Computed values

SiO2 in P6322, #182, uniaxial strain ε = +1.6% along [0001] by r2SCAN → lowest zone-centre optic mode frequency (negative when imaginary) 25.26 cm^-1
monoclinic Cu2SiS3, uniaxial strain ε = +2.4% along [001] by r2SCAN → lowest zone-centre optic mode frequency (negative when imaginary) 72.27 cm^-1, orientationally averaged electronic relative permittivity εr,∞ 8.080, long-wavelength refractive index n∞ averaged over polarisation directions 2.843
TiV2Ga3 in Cmmm, #65, uniaxial strain ε = +1.2% along [010] by PET-OMAD-S (machine-learned potential) → lowest zone-centre optic mode frequency (negative when imaginary) 165.5 cm^-1
MgCoGe in P4/nmm by HISS → lowest zone-centre optic mode frequency (negative when imaginary) 158.1 cm^-1
Ba2SrAs2 in P-3m1, -0.75% biaxial strain in the (0001) plane by LDA → lowest zone-centre optic mode frequency (negative when imaginary) 70.30 cm^-1
HfAgZn in P-6m2, #187 by PBEsol → lowest zone-centre optic mode frequency (negative when imaginary) 82.66 cm^-1
TiGeSi2O8 in Immm, #71 by PBEsol → lowest zone-centre optic mode frequency (negative when imaginary) 116.1 cm^-1, orientationally averaged electronic relative permittivity εr,∞ 4.814, long-wavelength refractive index n∞ averaged over polarisation directions 2.194
HfZr2N in C2 by r2SCAN → lowest zone-centre optic mode frequency (negative when imaginary) 89.85 cm^-1
Sc4SbTe4 in C2/m, #12 by PBEsol → lowest zone-centre optic mode frequency (negative when imaginary) 60.47 cm^-1
Cs3KAu2AsP in Pm, +2% biaxial strain in the (001) plane by PBEsol → lowest zone-centre optic mode frequency (negative when imaginary) 30.53 cm^-1
PbSe2 in Pa-3, #205, +1.2% isotropic strain within the (111) plane by LDA → lowest zone-centre optic mode frequency (negative when imaginary) 18.32 cm^-1
Mg2RhAu4 in I4/mmm, #139 by PET-OMat-S (machine-learned potential) → lowest zone-centre optic mode frequency (negative when imaginary) 43.74 cm^-1
beta-GaSe in P63/mmc, +1.5% uniaxial strain along [1-100], other dimensions held by PET-OMat-S+D3(BJ) (machine-learned potential) → lowest zone-centre optic mode frequency (negative when imaginary) 17.64 cm^-1
Ga2GeTe in I-42d, #122, (001)-plane biaxial strain: +3%, cell clamped out of plane by PBEsol → lowest zone-centre optic mode frequency (negative when imaginary) 58.49 cm^-1
Cu6TaVTe8 in P-4m2, #115 by PET-OMat-S (machine-learned potential) → lowest zone-centre optic mode frequency (negative when imaginary) 36.40 cm^-1, κl,avg (300 K) 4.482 W/(m·K), lattice thermal conductivity perpendicular to the c axis at 300 K 4.375 W/(m·K), lattice thermal conductivity κL along c at 300 K 4.696 W/(m·K), direction-averaged lattice contribution to the thermal conductivity at 300 K with every element isotopically pure 4.536 W/(m·K)
4H-ZnS, uniaxial strain ε = +2% along [11-20] by r2SCAN → lowest zone-centre optic mode frequency (negative when imaginary) 56.39 cm^-1, orientationally averaged electronic relative permittivity εr,∞ 5.412, long-wavelength refractive index n∞ averaged over polarisation directions 2.326; vs expt.: unstrained ZnS (phase not stated): refractive index = 2.356 (298 K); unstrained ZnS (zincblende, F-43m): electronic permittivity = 5.15